ordered Sc₀.₈In₀.₂N (I4/mmm)
functional: DFT (PBE)
bulk modulus: 189 GPa

wurtzite AlN (P63mc), neutral N vacancy, under +1% of biaxial strain in the (0001) plane, 36-atom cell, Al-rich
functional: r2SCAN+D3(BJ)
remark: doubtful: it includes the strain energy of another functional's geometry
defect formation energy: 3.52 eV